[r2SCAN+rVV10] Rb2Ni3Se4 (space group Fmmm): hull distance = 0.0 meV/atom, cohesive energy Ec = 3.77 eV per atom, mass per unit volume = 5.10 g/cm3
[r2SCAN+rVV10] monoclinic AuSbBr4 (space group C2/c): Br 4p-band center vs. VBM (occupied states) = -2.43 eV